crystal  space group  functional  computed direct gap E_g,dir [eV]
Na2TaNbO6  P4/mmm  B3LYP  3.613